BaCoAsO6 [P312], on the lattice of BaRhAsO6 by DFT-PBEsol (remark: without LO-TO splitting) → highest phonon wavenumber at q = 0 (without LO–TO splitting) 666 cm-1
Ba4Cu [Pm-3m], on the lattice of Ba4Pt by vdW-DF-C09 (remark: without LO-TO splitting) → highest phonon wavenumber at q = 0 (without LO–TO splitting) 147 cm-1
ordered Ba0.5Ca0.5CuZn [#164] by DFT-r2SCAN (remark: without LO-TO splitting) → highest phonon wavenumber at q = 0 (without LO–TO splitting) 188 cm-1
AlZnY2 [#123] by DFT-HSE06 (remark: without LO-TO splitting) → highest phonon wavenumber at q = 0 (without LO–TO splitting) 236 cm-1